{"compound": "CoCuAl", "space_group": "F-43m", "method": "r2SCAN meta-GGA", "density of electronic states g(E) within roughly 0.4 eV on either side of the Fermi level [states/eV per atom]": 1.038}
{"compound": "Sc4Pt2PdCu", "space_group": "R-3m", "system": "neutral copper antisite on the palladium site (Cu_Pd), 32-atom cell", "method": "HSE06 hybrid DFT", "density of electronic states g(E) within roughly 0.4 eV on either side of the Fermi level [states/eV per atom]": 0.481}
{"compound": "Ge2MnTe4", "space_group": "R-3m", "system": "iron substitutional on manganese (Fe_Mn), 1 in 4", "method": "r2SCAN meta-GGA", "density of electronic states g(E) within roughly 0.4 eV on either side of the Fermi level [states/eV per atom]": 0.396, "near-EF spin polarization [%]": 40.01, "total magnetic moment per cell [μ_B]": 13.94, "largest local magnetic moment (spin contribution) [μ_B]": 4.015}
{"compound": "PdNi2Si3", "space_group": "P4mm", "method": "HSEsol", "density of electronic states g(E) within roughly 0.4 eV on either side of the Fermi level [states/eV per atom]": 0.231}
{"compound": "rutile WO2", "method": "r2SCAN-L", "density of electronic states g(E) within roughly 0.4 eV on either side of the Fermi level [states/eV per atom]": 0.288}
{"compound": "Pd2Au2Bi", "space_group": "P4/mbm", "system": "Ni substituting for Au, 1 in 12", "method": "HSEsol", "density of electronic states g(E) within roughly 0.4 eV on either side of the Fermi level [states/eV per atom]": 0.353, "near-EF spin polarization [%]": -1.18}
{"compound": "Ta6Ru5Rh", "space_group": "C2/m", "method": "MS1", "density of electronic states g(E) within roughly 0.4 eV on either side of the Fermi level [states/eV per atom]": 0.609}
{"compound": "Pt9AlSn2", "space_group": "P4/mmm", "method": "r2SCAN+rVV10+SOC", "density of electronic states g(E) within roughly 0.4 eV on either side of the Fermi level [states/eV per atom]": 0.378}
{"compound": "Sr2Au4AgZn3", "space_group": "C222", "system": "cobalt substitutional on zinc (Co_Zn) (5-fold site), 1 in 9", "method": "r2SCAN meta-GGA", "density of electronic states g(E) within roughly 0.4 eV on either side of the Fermi level [states/eV per atom]": 0.388, "near-EF spin polarization [%]": -3.49, "total magnetic moment per cell [μ_B]": 1.922, "largest local magnetic moment (spin contribution) [μ_B]": 1.985}
{"compound": "Ca2Pt4Zn3Ga", "space_group": "P-4m2", "system": "neutral missing platinum atom (v_Pt) (site 2 of 3), 30-atom cell", "method": "MS0", "density of electronic states g(E) within roughly 0.4 eV on either side of the Fermi level [states/eV per atom]": 0.338}
{"compound": "AlB2", "space_group": "P6/mmm", "system": "gallium substitutional on boron (Ga_B), 1 in 48", "method": "HSE06 hybrid DFT", "density of electronic states g(E) within roughly 0.4 eV on either side of the Fermi level [states/eV per atom]": 0.111}
{"compound": "K2NiF4-type Sr2RuO4", "system": "potassium substitutional on strontium (K_Sr), 1 in 10", "method": "optB88-vdW", "density of electronic states g(E) within roughly 0.4 eV on either side of the Fermi level [states/eV per atom]": 0.489}
{"compound": "Ir4CuAl2Ga", "space_group": "Fmm2", "method": "DFT (PBEsol)", "density of electronic states g(E) within roughly 0.4 eV on either side of the Fermi level [states/eV per atom]": 0.398, "ΔH_mix relative to Ir4CuGa3 (I4/mmm) and Ir4CuAl3 (I4/mmm) [meV/atom]": 4.262}
{"compound": "PtPd5Ag4", "space_group": "P4/mmm", "method": "GAM", "density of electronic states g(E) within roughly 0.4 eV on either side of the Fermi level [states/eV per atom]": 0.792}
{"compound": "UAgCu4", "space_group": "F-43m", "method": "r2SCAN meta-GGA", "remark": "not the ground state; doubtful: the cell isn't fully relaxed", "density of electronic states g(E) within roughly 0.4 eV on either side of the Fermi level [states/eV per atom]": 0.701, "near-EF spin polarization [%]": 36.54, "largest local magnetic moment (spin contribution) [μ_B]": 2.196}
{"compound": "Hf2ZrTiN4", "space_group": "P4/mmm", "system": "lead substitutional on zirconium (Pb_Zr), 1 in 4", "method": "DFT (PBEsol)", "density of electronic states g(E) within roughly 0.4 eV on either side of the Fermi level [states/eV per atom]": 0.342}